| Formula | Theory | Remark | Result |
|---|---|---|---|
| hexagonal Co(0001)/tetragonal ZrO2(101) interface | r²SCAN+rVV10 | - | shortest distance across 2.04 Å; interface dipole 0.556 eV |
| film of monoclinic NbTe2(20-1) on cubic AgBr(111) | r²SCAN+rVV10 with HSE06 band edges | this method failed a lab check: a barrier's change between two metals on one substrate | electron barrier 1.42 eV; hole barrier 0.525 eV |
| film of cubic NbN(100) on orthorhombic GdGaO3(001) | r²SCAN+rVV10 with HSE06 band edges | this method failed a lab check: a barrier's change between two metals on one substrate; 4f levels left out | electron barrier 1.53 eV; hole barrier 4.29 eV |
| hexagonal GaN(10-10)/rhombohedral ScAlCO(01-12) interface | r²SCAN+rVV10 with HSE06 band edges | - | valence offset (film less substrate) -2.32 eV; conduction offset (film less substrate) -0.291 eV |